Computed values

Formula	Case	Theory	Remark	Result
CH3CH2C(O)CHCHCHC(a) → CH3CH2C(O)CHCCHC(a) + H(a) on the Ru(0001) facet	-	rev-vdW-DF2	this method missed its lab check	activation barrier from the adsorbed reactant 0.37 eV
the reaction MoOF4* → MoF4* + O* on Mo(111)	-	r2SCAN+rVV10//rev-vdW-DF2	the same calculation in rev-vdW-DF2 missed its lab check; it probably has a faster way to split; a reactant or product has no intact minimum; further bonds break past the saddle	activation barrier from the adsorbed reactant 0.87 eV; energy of the transition state relative to the gas-phase reactant -4.54 eV
the reaction SiH4* → SiH3* + H* on Rh(111) precovered with 9.9 Si per nm²	1.01 nm² cell	optB88-vdW//rev-vdW-DF2	the same calculation in rev-vdW-DF2 missed its lab check on clean surfaces' barriers	activation barrier from the adsorbed reactant 0.41 eV; reverse activation barrier from the separately adsorbed products 1.37 eV; energy of the transition state relative to the gas-phase reactant 0.13 eV